RPBE//r2SCAN+rVV10 gives the reaction HBr(g) → Br(surface) + 1/2 H2(g) on Br-adsorbed Ag(111) (θ = 1.2 Br/nm², initially adsorbate-free surface) (simulation cell with a 0.86 nm² cross-section parallel to the surface) (remark: r2SCAN+rVV10 missed its lab check) a mean reaction energy between zero coverage and this coverage of -0.60 eV.

r2SCAN+rVV10//rev-vdW-DF2 predicts that the elementary step CH2NH* → CH2N* + H* on the Al/Cu-terminated θ-CuAl2(101) surface (remark: the same calculation in rev-vdW-DF2 missed its lab check) has an activation barrier relative to the adsorbed reactant of 1.24 eV and a transition-state energy relative to the gas-phase reactant of -0.64 eV.

BEEF-vdW on rescaled rev-vdW-DF2 geometries gives Cu(100) with one Cu atom 1.8 Å below the surface replaced by Zr (remark: the same calculation in rev-vdW-DF2 missed its lab check on pure metals) an energy to replace one copper atom with zirconium using the elemental solids as reservoirs of 0.21 eV and a segregation energy relative to the equivalent site 5.4 Å below the surface (negative if this site is favored) of -0.11 eV.

PBE0-D3(BJ)/SMD//B3LYP-D4 gives the Ge–Si bond-breaking reaction in the etching of SiGe by aqueous HF2⁻ with NH4⁺, modeled by the GeH(SiH3)2-SiH3 cluster (3 additional explicit water molecules, 1 M preassociated etchant, direct pathway without adduct formation) (remark: this method missed its lab check) a free energy of the pre-reaction complex with respect to the isolated reactants at 25 °C of 25.4 kJ mol⁻¹, a relative free energy of the TS (Ge-F formation, Ge-Si cleavage and H transfer, separated reactants = 0, 25 °C) of 180.0 kJ mol⁻¹ and a ΔG of the product complex vs. separated reactants (25 °C) of 47.3 kJ mol⁻¹.

harmonic transition-state theory on RPBE//rev-vdW-DF2 predicts that the reaction AlH3(N(CH3)3)* → AlH2(N(CH3)3)* + H* on Al/Ir-terminated IrAl(110) precovered with 2.9 PF3 per nm² (1.02 nm² of surface per periodic cell) (remark: a bond is so stretched that an adsorbate may be little more than its pieces; it may split as it lands; may be too fast, as any rise to the separated fragments isn't counted) has a log10(k_1/s⁻¹), forward step, T = 200 °C of 10.3, a log10(k_1/s⁻¹), forward step, T = 300 °C of 10.8 and a log10(k_1/s⁻¹), forward step, T = 400 °C of 11.1.

RPBE//r2SCAN+rVV10 predicts that the etch step (*O)2SiF(OH) + HF(g) + NH3(g) → (*O)2SiF2 + H2O(g) + NH3(g) (HF replacing OH, with NH3 as the proton's relay) on a-SiO2 with 4.1 OH/nm² (four-coordinate silicon site, initial bond distances 1.59 Å to fluorine and 1.59, 1.61 and 1.63 Å to oxygen, 1.45 nm² cell) (remark: r2SCAN+rVV10 missed its lab check on barriers; a higher saddle may lie on the way; a lower path may exist; one patch of a glass that a learned potential made; one site of one small amorphous model; the reference surface relaxed to a lower form; the saddle covers only a later part of the step; the surface is metastable, as it has a lower form) has an activation energy from the adsorbed state of 0.63 eV, an E_TS − E_separated reactants of -0.13 eV and a max_(i<j) (E_j − E_i) along the reaction path, including desorption of 0.63 eV.

HSE06 predicts that DB_Si (Si2O back-bond configuration) with added F near the HfSiO4/Si(001) interface (distance from interface 2 0.6 Å, within Si, underside (001) face adjoining HfSiO4) (remark: one site in one model; the site was built around H, so may be tight; a lower structure may be missing; not checked against measurements) has a binding energy with respect to atomic F (positive = exothermic binding), q = 0 → 0 of 5.96 eV, a binding energy E_b with respect to a free F atom (E_F at the Si VBM, E_b > 0 if bound) of 5.59 eV, a fluorine binding energy referenced to the free atom for a Fermi level in the middle of the silicon band gap (positive when bound) of 5.96 eV and an E_bind (isolated F atom reference, E_F = E_CBM(Si), > 0 if bound) of 5.96 eV.

rev-vdW-DF2 gives the band of the symmetric Ru-O stretch of O bonded to C and three Ru (mixed with the motion of the slab's own bonds; skeletal bend at Ru bonded to O and 9 Ru; one mode per cell) at the reacting site before the step OMe* → H2C=O* + H* (earlier: OMe is adsorbed alone) on bare Ru(0001) (1.0 nm² cell) (remark: such values missed their lab check in r2SCAN+rVV10) a band position (harmonic approximation) of 328 cm⁻¹.

r2SCAN ΔSCF on r2SCAN+rVV10 geometries gives an N atom (in C8H24N4Ta; bonded to 2 C and Ta; N-C 1.45 to 1.46 Å, N-Ta 2.00 Å; one of 2 alike) of the adsorbed product of the step Ta(NMe2)5 → Ta(NMe2)4* + NMe2* on bare amorphous InGaZnO4 (coverage 0.86 per nm²) (remark: not checked against measurements; one small patch, and a learned potential made the glass; the product may have lower forms) a shift of the N 1s binding energy relative to N bonded to 2 C and Ta in gaseous Ta(NMe2)5, mean over 5 alike atoms of 1.06 eV, an initial-state component of the N 1s core-level shift (CLS) with respect to N bonded to 2 C and Ta in the free Ta(NMe2)5 molecule, averaged over the 5 such atoms of 1.96 eV and a ΔBE_FS(N 1s) vs. N bonded to 2 C and Ta in gas-phase Ta(N(CH3)2)5, averaged over 5 such atoms of -0.90 eV.

r2SCAN with half a core hole gives an O atom (neighbours Ga at 1.85 Å (which has 4 O), Ga at 1.96 Å (5 O), In at 2.13 Å (5 O)) in non-crystalline In-Ga oxide of metal composition In:Ga = 1:5 (no defects, quench #2, broadening = 1 eV, energy calibrated to expt. ZnO peak) (remark: not checked against measurements; a learned potential made the glass) a σ_peak (O K-edge absorption, 1st of 4 peaks) of 1.27 Mb, an O K-edge absorption cross section at the 2nd of 4 peaks of 0.81 Mb, an O K-edge absorption cross section at the 3rd of 4 peaks of 0.64 Mb and a photoabsorption cross-section σ at O K-edge peak 4 of 4 of 0.88 Mb.

transition-state theory with Eckart tunneling on ωB97M-V//ωB97X-D3(BJ) predicts that the homogeneous gas-phase protolytic reaction between CrO2Cl2 and N2H4 producing CrO2(NH2NH)Cl and HCl (remark: this method missed its lab check on rates) has a common logarithm of the high-pressure limiting rate coefficient in cm³ molecule⁻¹ s⁻¹ at 100 °C of -18.2, a common logarithm of the high-pressure limiting rate coefficient in cm³ molecule⁻¹ s⁻¹ at 200 °C of -17.5, a common logarithm of the high-pressure limiting rate coefficient in cm³ molecule⁻¹ s⁻¹ at 300 °C of -17.0 and a common logarithm of the high-pressure limiting rate coefficient in cm³ molecule⁻¹ s⁻¹ at 400 °C of -16.7.

DD-RSH-CAM gives Na on Sn's site in Zn2SnO4 [P4122] (remark: this charge state isn't settled) a nearest-neighbour distance d_NN of Na (neighbour: O), charge +3 of 2.19 angstrom, a Na displacement from the ideal lattice site, charge state +3 of 2.16 angstrom, a nearest-neighbour distance d_NN of Na (neighbour: O), charge +1 of 2.11 angstrom, a Na displacement from the ideal lattice site, charge state +1 of 0.31 angstrom, a nearest-neighbour distance d_NN of Na (neighbour: O), charge 0 of 2.15 angstrom and a Na displacement from the ideal lattice site, charge state 0 of 0.27 angstrom.

ωB97M-V without VV10//ωB97X-D3(BJ) gives gaseous ScEt2(OH) (name: diethyl(hydroxo)scandium) a dipole moment of 1.67 D.

ωB97M-V//ωB97X-D3(BJ) predicts that gaseous VH(vinyl)3⁺ (rearranged, cation of: hydridotrivinylvanadium) has a multiplicity of the electronic ground state of 3.

HSE06-D3(BJ)//r2SCAN+rVV10 gives the reaction Sr* + 2 F* + SiBr4(g) → Sr vacancy + SrFBr(g) + SiFBr3(g) at a top Sr atom (originally bonded to 7 F) on SrF2(111) (1.29 nm² cell) (remark: r2SCAN+rVV10 missed its lab check on which materials etch) an overall reaction energy, normalized per atom removed of 5.71 eV.

rev-vdW-DF2 gives Zr(MeCp)(CH3) adsorbed on Si-terminated ZrSi2(021) (axes c < a < b) a shortest Zr–Si bond length between adsorbate and surface of 2.63 angstrom, a nearest-neighbor distance from adsorbate Zr to surface Zr of 3.30 angstrom, a shortest C–Zr bond length between adsorbate and surface of 2.62 angstrom, a shortest H–Zr bond length between adsorbate and surface of 2.25 angstrom, a largest Zr-C bond length inside the adsorbate of 2.54 angstrom and a longest C-C bond length in the adsorbate of 1.50 angstrom.